| formula | case | functional | remark | result |
|---|---|---|---|---|
| reaction Si(CH3)(N(C(CH3)(NCH(CH3)2))(CH(CH3)2))* → iPr-amd* + SiCH3* on Co(0001) | iPr-amd: N,N'-diisopropylacetamidinate | harmonic transition-state theory on rev-vdW-DF2 | this method missed its lab check on barriers | log10 of the forward rate coefficient in s⁻¹ at 200 °C 9.6; log10 of the forward rate coefficient in s⁻¹ at 300 °C 10.1; log10 of the forward rate coefficient in s⁻¹ at 400 °C 10.5; log10 of the reverse reaction rate per site in s⁻¹ at unit coverages and 300 °C 7.2 |
| the reaction cyclo[C(CHCH3)CHCHCHCHCH]* + O* → cyclo[C(CHCH2)CHCHCHCHCH]* + OH* on Mo(110) | - | harmonic transition-state theory on RPBE//rev-vdW-DF2 | - | log10(kf/s⁻¹) at 200 °C, per site at unit coverages 1.4; log10(kf/s⁻¹) at 300 °C, per site at unit coverages 3.4; log10(kf/s⁻¹) at 400 °C, per site at unit coverages 4.8; log10 of the reverse reaction rate per site in s⁻¹ at unit coverages and 300 °C 8.0 |
| the reaction SiHF2* → SiF2* + H* on Co/Si-terminated CoSi(100) | - | harmonic transition-state theory on optB88-vdW//rev-vdW-DF2 | the same calculation in rev-vdW-DF2 missed its lab check on barriers; a stray imaginary mode, so a lower structure may lie near; no saddle was found on the path | log10 of the forward rate coefficient in s⁻¹ at 200 °C 12.6; log10 of the forward rate coefficient in s⁻¹ at 300 °C 13.0; log10 of the forward rate coefficient in s⁻¹ at 400 °C 13.1; log10 of the reverse reaction rate per site in s⁻¹ at unit coverages and 300 °C 12.9 |
| the reaction Rh(cod)(Cp)* + O* → Rh(cyclo[CH2CH2CHCHCH2CHCHCH])(Cp)* + OH* on Rh(111) | cod: 1,5-cyclooctadiene | harmonic transition-state theory on r²SCAN+rVV10//rev-vdW-DF2 | the same calculation in rev-vdW-DF2 missed its lab check on barriers; DFT didn't follow the whole path; the slab's lower magnetic state isn't used | log10(kf/s⁻¹) at 200 °C, per site at unit coverages -0.5; log10(kf/s⁻¹) at 300 °C, per site at unit coverages 1.8; log10(kf/s⁻¹) at 400 °C, per site at unit coverages 3.4 |
| dissociation of adsorbed SiF2CH3 into adsorbed CH3 and adsorbed SiF2 on the Ru/Si-terminated (110) surface of CsCl-type RuSi | - | harmonic transition-state theory on r²SCAN+rVV10//rev-vdW-DF2 | the same calculation in rev-vdW-DF2 missed its lab check on barriers | log10 of the forward rate coefficient in s⁻¹ at 200 °C 1.0; log10 of the forward rate coefficient in s⁻¹ at 300 °C 3.0; log10 of the forward rate coefficient in s⁻¹ at 400 °C 4.4; log10 of the reverse reaction rate per site in s⁻¹ at unit coverages and 300 °C 8.1 |
| decomposition of AlCl3* to AlCl2* + Cl* on the Al/Ni termination of NiAl(110) in the presence of preadsorbed aluminum (12.8 atoms/nm²) | lateral cell area: 0.94 nm² | harmonic transition-state theory on optB88-vdW//rev-vdW-DF2 | the same calculation in rev-vdW-DF2 missed its lab check on clean surfaces' barriers; the barrier may be too high, as the path starts above the reactants' lowest state; the surface itself rearranges; may be too fast, as any rise to the separated fragments isn't counted | log10 of the forward rate coefficient in s⁻¹ at 200 °C 7.1; log10 of the forward rate coefficient in s⁻¹ at 300 °C 8.1; log10 of the forward rate coefficient in s⁻¹ at 400 °C 8.8; log10 of the probability of reaction per surface impingement from the gas at 300 °C 0.0 |
| the reaction W(CH3C(CH2)(CH3)N)* → W* + CH3C(CH2)(CH3)N* on Si-terminated tetragonal WSi2(112) | - | harmonic transition-state theory on r²SCAN+rVV10//rev-vdW-DF2 | the same calculation in rev-vdW-DF2 missed its lab check on barriers; the saddle has no imaginary mode on a rigid slab; the barrier may be too low, as DFT didn't follow the whole path; a much lower path may exist; an earlier saddle may be higher | log10 of the forward rate coefficient in s⁻¹ at 200 °C -4.6; log10 of the forward rate coefficient in s⁻¹ at 300 °C -1.7; log10 of the forward rate coefficient in s⁻¹ at 400 °C 0.4; log10 of the reverse reaction rate per site in s⁻¹ at unit coverages and 300 °C 3.1 |
| dissociation of Ru(TMM)(CO)3* into Ru(CO)3* and TMM* on Ru(10-15) | tmm: trimethylenemethane | harmonic transition-state theory on rev-vdW-DF2 | this method missed its lab check on barriers; an earlier saddle may be higher; it probably has a faster way to split; no saddle was found on the path | log10 of the forward rate coefficient in s⁻¹ at 200 °C 12.3; log10 of the forward rate coefficient in s⁻¹ at 300 °C 12.7; log10 of the forward rate coefficient in s⁻¹ at 400 °C 12.9; log10 of the reverse reaction rate per site in s⁻¹ at unit coverages and 300 °C 4.7; log10 of the probability of reaction per surface impingement from the gas at 300 °C 0.0 |
| reaction AlH2(N(CH3)3)* → AlH2* + N(CH3)3* on Al-terminated θ-CuAl2(001) | - | harmonic transition-state theory on rev-vdW-DF2 | this method missed its lab check on barriers | log10 of the forward rate coefficient in s⁻¹ at 200 °C 5.6; log10 of the forward rate coefficient in s⁻¹ at 300 °C 7.0; log10 of the forward rate coefficient in s⁻¹ at 400 °C 8.0; log10 of the reverse reaction rate per site in s⁻¹ at unit coverages and 300 °C 7.5 |
| the reaction CH4* → CH3* + H* on Al-terminated RuAl(100) | - | harmonic transition-state theory on RPBE//rev-vdW-DF2 | - | log10 of the forward rate coefficient in s⁻¹ at 200 °C -6.6; log10 of the forward rate coefficient in s⁻¹ at 300 °C -3.7; log10 of the forward rate coefficient in s⁻¹ at 400 °C -1.6; log10 of the reverse reaction rate per site in s⁻¹ at unit coverages and 300 °C -1.3; log10 of the probability of reaction per surface impingement from the gas at 300 °C -16.5 |
| I atom transfer from adsorbed SiIOH to the Si-terminated (112) surface of tetragonal MoSi2, leaving SiOH* | - | harmonic transition-state theory on rev-vdW-DF2 | this method missed its lab check on barriers | log10 of the forward rate coefficient in s⁻¹ at 200 °C 11.6; log10 of the forward rate coefficient in s⁻¹ at 300 °C 11.7; log10 of the forward rate coefficient in s⁻¹ at 400 °C 11.8 |
| the reaction CH3NH* → CH3* + NH* on Al-terminated Al3Ti(110) | - | harmonic transition-state theory on r²SCAN+rVV10//rev-vdW-DF2 | the same calculation in rev-vdW-DF2 missed its lab check on barriers | log10 of the forward rate coefficient in s⁻¹ at 200 °C -5.1; log10 of the forward rate coefficient in s⁻¹ at 300 °C -1.8; log10 of the forward rate coefficient in s⁻¹ at 400 °C 0.5; log10 of the reverse reaction rate per site in s⁻¹ at unit coverages and 300 °C -7.3 |
| F–H bond cleavage in adsorbed HF, leaving F* and H*, on NiSi2(111) with Si termination | - | harmonic transition-state theory on r²SCAN+rVV10//rev-vdW-DF2 | the same calculation in rev-vdW-DF2 missed its lab check on barriers | log10 of the forward rate coefficient in s⁻¹ at 200 °C 8.0; log10 of the forward rate coefficient in s⁻¹ at 300 °C 8.6; log10 of the forward rate coefficient in s⁻¹ at 400 °C 9.0; log10 of the reverse reaction rate per site in s⁻¹ at unit coverages and 300 °C -6.6; log10 of the probability of reaction per surface impingement from the gas at 300 °C -3.5 |
| the reaction H2O* + I* → HI* + OH* on Si-terminated CoSi2(111) | - | harmonic transition-state theory on RPBE//rev-vdW-DF2 | no saddle, and the path may rise further | log10(kf/s⁻¹) at 200 °C, per site at unit coverages 6.9; log10(kf/s⁻¹) at 300 °C, per site at unit coverages 7.8; log10(kf/s⁻¹) at 400 °C, per site at unit coverages 8.4; log10 of the reverse reaction rate per site in s⁻¹ at unit coverages and 300 °C 11.7 |
| reaction cyclo[C(CH2CH3)CH2CH2CHCH]* → EtCpH* + H* on Ni/Si-terminated NiSi(010) (axes b < a < c) | EtCpH: 1-ethylcyclopentadiene | harmonic transition-state theory on r²SCAN+rVV10//rev-vdW-DF2 | the same calculation in rev-vdW-DF2 missed its lab check on barriers | log10 of the forward rate coefficient in s⁻¹ at 200 °C 9.5; log10 of the forward rate coefficient in s⁻¹ at 300 °C 10.1; log10 of the forward rate coefficient in s⁻¹ at 400 °C 10.5; log10 of the reverse reaction rate per site in s⁻¹ at unit coverages and 300 °C 3.6 |
| elementary step PF* → F* + P* on the Ni-terminated (100) surface of δ-phase Ni2Si in the b < a < c axis setting | - | harmonic transition-state theory on rev-vdW-DF2 | this method missed its lab check on barriers | log10 of the forward rate coefficient in s⁻¹ at 200 °C 6.1; log10 of the forward rate coefficient in s⁻¹ at 300 °C 7.2; log10 of the forward rate coefficient in s⁻¹ at 400 °C 8.0 |
| bond scission of adsorbed CH2CHC that gives CHCHC* and H* on iridium (211) | - | harmonic transition-state theory on optB88-vdW//rev-vdW-DF2 | the same calculation in rev-vdW-DF2 missed its lab check on barriers | log10 of the forward rate coefficient in s⁻¹ at 200 °C 11.2; log10 of the forward rate coefficient in s⁻¹ at 300 °C 11.6; log10 of the forward rate coefficient in s⁻¹ at 400 °C 11.8; log10 of the reverse reaction rate per site in s⁻¹ at unit coverages and 300 °C 5.7 |
| W–C2H4 bond cleavage in adsorbed W(C2H4), giving W* + C2H4*, on W(110) | - | harmonic transition-state theory on RPBE//rev-vdW-DF2 | - | log10 of the forward rate coefficient in s⁻¹ at 200 °C 9.2; log10 of the forward rate coefficient in s⁻¹ at 300 °C 9.9; log10 of the forward rate coefficient in s⁻¹ at 400 °C 10.4; log10 of the reverse reaction rate per site in s⁻¹ at unit coverages and 300 °C 8.1 |
| reaction of adsorbed MoOCl4 with adsorbed H to produce adsorbed MoOCl3 and HCl on the Mo/N-terminated (001) surface of β-Mo2N | - | harmonic transition-state theory on optB88-vdW//rev-vdW-DF2 | the same calculation in rev-vdW-DF2 missed its lab check on barriers; probably too high; only an estimate, as no saddle converged | log10(kf/s⁻¹) at 200 °C, per site at unit coverages 1.7; log10(kf/s⁻¹) at 300 °C, per site at unit coverages 4.0; log10(kf/s⁻¹) at 400 °C, per site at unit coverages 5.6; log10 of the reverse reaction rate per site in s⁻¹ at unit coverages and 300 °C 11.8 |
| the reaction Al(C2H5)Cl* → AlCl* + C2H5* on Al/Sc-terminated Al3Sc(111) | - | harmonic transition-state theory on RPBE//rev-vdW-DF2 | - | log10 of the forward rate coefficient in s⁻¹ at 200 °C -1.0; log10 of the forward rate coefficient in s⁻¹ at 300 °C 1.2; log10 of the forward rate coefficient in s⁻¹ at 400 °C 2.8; log10 of the reverse reaction rate per site in s⁻¹ at unit coverages and 300 °C 5.2 |
| cyclo[CH(SiCl3)CHCHCHCH]* -> (Cp)* + SiCl3* on Si-terminated NbSi2(10-12) | - | harmonic transition-state theory on rev-vdW-DF2 | this method missed its lab check on barriers | log10 of the forward rate coefficient in s⁻¹ at 200 °C -1.9; log10 of the forward rate coefficient in s⁻¹ at 300 °C 0.7; log10 of the forward rate coefficient in s⁻¹ at 400 °C 2.5; log10 of the reverse reaction rate per site in s⁻¹ at unit coverages and 300 °C -3.2; log10 of the probability of reaction per surface impingement from the gas at 300 °C -6.8 |
| elementary step SiClI2* → SiClI* + I* on the Si-terminated (011) surface of PtSi (axes b < a < c) | - | harmonic transition-state theory on optB88-vdW//rev-vdW-DF2 | the same calculation in rev-vdW-DF2 missed its lab check on barriers; a bond is so stretched that an adsorbate may be little more than its pieces; further bonds break past the saddle | log10 of the forward rate coefficient in s⁻¹ at 200 °C 12.1; log10 of the forward rate coefficient in s⁻¹ at 300 °C 12.2; log10 of the forward rate coefficient in s⁻¹ at 400 °C 12.3 |